Simulation summary

Calculations on NiAs-type BaO (-3% equibiaxial strain in (11-20), other strain components zero) with HSE06 yield a lowest optical phonon at the zone centre (negative if imaginary) of 89.18 cm⁻¹. Calculations on Au2 Cr1 O2 [P-3m1] with CHGNet 0.3.0 (machine-learned potential) yield a lowest optical phonon at the zone centre (negative if imaginary) of -25.99 cm⁻¹. Calculations on In1 Ti8 [I4/mmm] with PBEsol yield a lowest optical phonon at the zone centre (negative if imaginary) of 112.3 cm⁻¹. Calculations on KAgTe [P4/nmm] with r²SCAN yield a lowest optical phonon at the zone centre (negative if imaginary) of 20.18 cm⁻¹. Calculations on Cd4ZnSTe4 [R3m] with HSE06 yield a lowest optical phonon at the zone centre (negative if imaginary) of 23.20 cm⁻¹. Calculations on NaLiMg2I6 [Cm] with r²SCAN yield a lowest optical phonon at the zone centre (negative if imaginary) of 25.92 cm⁻¹, a mean electronic relative permittivity of 3.301 and a long-wavelength refractive index (mean over directions) of 1.817. With r²SCAN, we obtain for ordered Sn<sub>0.25</sub>Si<sub>0.75</sub> [P-4m2] (P = 0.5 GPa) a lowest optical phonon at the zone centre (negative if imaginary) of 106.7 cm⁻¹, a mean lattice thermal conductivity at 300 K of 61.98 W/(m K), a lattice thermal conductivity across the c axis at 300 K of 68.40 W/(m K), a lattice thermal conductivity along the c axis at 300 K of 49.14 W/(m K) and a mean lattice thermal conductivity at 300 K with a single isotope of each element of 69.49 W/(m K). With HSE06, we obtain for S1 Sc3 Se2 [Immm] (+2% axial strain in the [001] direction) a lowest optical phonon at the zone centre (negative if imaginary) of 95.75 cm⁻¹. With r²SCAN, we obtain for rock-salt InN [Fm-3m] (+6.75% shear strain between [110] and [001]) a lowest optical phonon at the zone centre (negative if imaginary) of 278.8 cm⁻¹. Calculations on SnO2 [P-3m1] with r2SCAN+D3(BJ) yield a lowest optical phonon at the zone centre (negative if imaginary) of 419.5 cm⁻¹. Calculations on ordered Ta<sub>0.5</sub>Nb<sub>0.5</sub>Co<sub>2</sub>Al<sub>3</sub> [I4/mmm] with PET-OMat-S (machine-learned potential) yield a lowest optical phonon at the zone centre (negative if imaginary) of 118.2 cm⁻¹. Calculations on Po1 Se4 Te1 [P2/m] with rVV10 yield a lowest optical phonon at the zone centre (negative if imaginary) of 16.93 cm⁻¹. With SevenNet-0+D3(BJ) (machine-learned potential), we obtain for S1 Se1 Si1 [C2/m] (biaxially strained by -3% in the (001) plane) a lowest optical phonon at the zone centre (negative if imaginary) of 62.71 cm⁻¹. Calculations on ordered Sr<sub>2</sub>Zn<sub>0.5</sub>Cd<sub>0.5</sub>Bi<sub>2</sub> [Cm] (biaxially strained by +2.4% in the (001) plane) with MACE-MPA-0 (machine-learned potential) yield a lowest optical phonon at the zone centre (negative if imaginary) of 38.01 cm⁻¹. With r²SCAN, we obtain for Ir1 Ni3 Zr2 [R-3m] a lowest optical phonon at the zone centre (negative if imaginary) of 57.13 cm⁻¹. With r²SCAN, we obtain for Sc2BN3 [C2/m] a lowest optical phonon at the zone centre (negative if imaginary) of -303.0 cm⁻¹. Calculations on ordered Cs<sub>0.5</sub>K<sub>0.5</sub>CdAs [P-3m1] with PET-OMat-S+D3(BJ) (machine-learned potential) yield a lowest optical phonon at the zone centre (negative if imaginary) of 40.24 cm⁻¹. Calculations on ordered In<sub>0.2</sub>Ga<sub>0.4</sub>Al<sub>0.4</sub>Sb [I-4m2] with HSE06 yield a lowest optical phonon at the zone centre (negative if imaginary) of 42.32 cm⁻¹. Calculations on Li1 Na1 Te1 [F-43m] with AM05 yield a lowest optical phonon at the zone centre (negative if imaginary) of 167.4 cm⁻¹. With PET-MAD-S 1.6 (machine-learned potential), we obtain for Ru3 Ta4 W2 [P-3m1] a lowest optical phonon at the zone centre (negative if imaginary) of 79.92 cm⁻¹. With PBEsol, we obtain for Ti2CuPdGa2 [P-6m2] a lowest optical phonon at the zone centre (negative if imaginary) of 96.58 cm⁻¹, a resistivity from phonons at 300 K (in the basal plane) of 91.43 μΩ cm, a resistivity from phonons at 300 K (along c) of 17.32 μΩ cm, an electron-phonon coupling constant λ of 0.574 and an electrons' mean free path at 300 K of 2.729 nm. With HSE06, we obtain for ordered GeAs<sub>0.25</sub>P<sub>0.75</sub> [I4mm] (P = 9 GPa) a lowest optical phonon at the zone centre (negative if imaginary) of 78.50 cm⁻¹. Calculations on Au1 Pt1 Sr2 [P4/mmm] with PBEsol yield a lowest optical phonon at the zone centre (negative if imaginary) of 57.50 cm⁻¹, a resistivity from phonons at 300 K (in the basal plane) of 12.79 μΩ cm, a resistivity from phonons at 300 K (along c) of 13.97 μΩ cm, an electron-phonon coupling constant λ of 0.269 and an electrons' mean free path at 300 K of 12.45 nm. With PET-OMAD-S (machine-learned potential), we obtain for In2Ga3As2Sb3 [R3m] (-0.5% biaxial strain in the (10-10) plane) a lowest optical phonon at the zone centre (negative if imaginary) of 27.33 cm⁻¹.